Calculated properties

ωB97X-D3(BJ) gives gaseous GeCl4(PMe3)⁻ (doublet, anion of: tetrachloro(trimethylphosphine)germanium) a ZPE of 3.237 eV. ωB97X-D3(BJ) predicts that gaseous HNCO⁺ (doublet, cation of: isocyanic acid) has a ZPE of 0.531 eV. ωB97X-D3(BJ) predicts that gaseous HfCl(OMe)2⁺ (singlet, cation of: chlorodimethoxohafnium) has a ZPE of 2.328 eV. ωB97X-D3(BJ) gives gaseous MoO(OEt) (name: ethoxooxomolybdenum) a ZPE of 1.999 eV. ωB97X-D3(BJ) gives gaseous YCl3(C2H4)⁻ (doublet, anion of: trichloro(ethylene)yttrium) a ZPE of 1.451 eV. ωB97X-D3(BJ) gives gaseous ZnMe(OMe)⁻ (doublet, anion of: methoxo(methyl)zinc) (remark: the ion is at best metastable) a ZPE of 2.018 eV. ωB97X-D3(BJ) predicts that gaseous MoCpCl(CO)2 (name: dicarbonylchloro(cyclopentadienyl)molybdenum) (remark: a ground state's spin is unsure) has a ZPE of 2.821 eV. ωB97X-D3(BJ) predicts that gaseous AlMe(OAc) (name: (acetato)(methyl)aluminium) has a ZPE of 2.391 eV.